First-principles data

Formula & Space group & Case & Functional & Remark & Result \\
\hline
amorphous SiO2 with 1.4 free OH per nm² & - & ligand transfer O* + Hacnac → O-H* + acnac* (acnac = 4-iminopent-2-en-2-olate), which hands acnac to a top Si atom (originally bonded to 4 O), 1.45 nm² cell & RPBE//r2SCAN+rVV10 & not checked against measurements; a higher saddle may lie on the way; another Si also takes a fifth neighbour, which the equation doesn't show; one patch of a glass that a learned potential made; the barrier may be largely the molecule's release from another site; the site is in a strained three-membered ring; the surface is metastable, as it has a lower form & intrinsic barrier from the adsorbed state 1.87 eV; transition-state energy relative to the separated reactants 0.98 eV; reverse reaction barrier 0.71 eV \\
MFM capacitor at V = 0 (film: Pca21 HfO$_{2}$ (001), both electrodes: TiN (111) with Ti termination) & - & 8 cation planes thick, rock-salt TiN strained to fit the film, abrupt single-domain model, polarization counted from cubic fluorite, with 1 O added for each outermost cation at its top interface, polarized toward the top interface & PBEsol with a finer k-mesh on r2SCAN+rVV10 geometries & not checked against measurements; includes any change in the interface's reconstruction & uncorrected reaction energy for adding oxygen to the stoichiometric interface from O$_{2}$ at 0 K -5.16 eV per O added \\
free-standing ZrO$_{2}$ slab (parent phase: cubic Fm-3m, orientation: (110), cation layers: 8) & - & with 3 H2O taken up on each face per 36 Å² cell & PBEsol on r2SCAN+rVV10 geometries & not checked against measurements; the film left that phase as it relaxed, and what it became depends on the search; some molecules are loosely bound and turn easily; sensitive to the arrangement of H & magnitude of the vacuum-level step across the film 1.21 eV \\
polar orthorhombic Hf$_{0.5}$Zr$_{0.5}$O$_{2}$(111) thin film (space group Pca2_1) with rhodium (111) top and bottom electrodes shorted together & - & 6 cation planes thick, ordered alloy, fcc Rh strained to fit the film, abrupt single-domain model, polarization counted from cubic fluorite, with 1/2 H added for each outermost cation at its top interface, polarized toward the top interface & RPBE on r2SCAN+rVV10 geometries & not checked against measurements; includes any change in the interface's reconstruction & energy of hydrogenating the interface from its stoichiometric state, referenced to H$_{2}$ at 0 K, uncorrected -0.20 eV per H added \\
cubic cobalt & Fm-3m & kink in the close-packed type-B ledge, whose riser is a triangular microfacet, on the (111) surface, unreconstructed, from the vicinal (9 11 5) surface with kinks 6.1 Å apart and terraces 7.1 Å wide, for the Co atom with 10 neighbours within 2.94 Å & DFT (PBEsol) & - & outward displacement from the bulk position normal to the vicinal surface 0.02 Å; average bond length change relative to bulk -0.5 %; occupied d-band center relative to the Fermi level -2.14 eV; local magnetic moment 1.66 μB \\
Ir(111), with a quarter layer of O in fcc hollows (2×2) & - & band of the C-C stretch of CH bonded to two C and Ru (mixed with the bend of CH bonded to two C and Ru; the higher in wavenumber of 2 such; 4 modes per cell) at the reacting site after the step RuCp2 → C10H9Ru* + H* (RuCp2 dissociates at a C-H bond of a ring), 1.0 nm² cell & r2SCAN+rVV10 & such values missed their lab check in r2SCAN+rVV10; the product may have lower forms & intensity-weighted harmonic frequency ΣI_iω_i/ΣI_i 1372 cm^-1; harmonic frequency ω of the deuterated analog (D for H) 1345 cm^-1 \\
reaction Rh(MeCp)(chd)* → Rh(chd)* + (MeCp)* on Rh(111) precovered with 7.6 O per nm² & - & 1.57 nm² cell, chd: 1,3-cyclohexadiene & harmonic transition-state theory on rev-vdW-DF2 & this method missed its lab check on clean surfaces' barriers; includes a transfer of charge that depends on the cell, and is probably overstated; the layer has a lower arrangement that the search missed; the search may have missed a lower arrangement of the layer; may be too fast, as any rise to the separated fragments isn't counted & lg(k$_{fwd}$/s⁻¹) at 200 °C 1.6; lg(k$_{fwd}$/s⁻¹) at 300 °C 3.6; lg(k$_{fwd}$/s⁻¹) at 400 °C 5.0 \\
orthorhombic zirconium disilicide & Cmcm & S interstitial defect, another low site, S takes a site of Si and pushes that atom out, S next to 3 Si and 4 Zr, host Si displaced off the lattice sites, 0.42 Å from the nearest ideal Si site & PBEsol on rescaled r2SCAN geometries & not checked against measurements & site energy relative to the r2SCAN minimum, S surrounded by 3 Si and 4 Zr with displaced host Si, ZPE-uncorrected 0.09 eV \\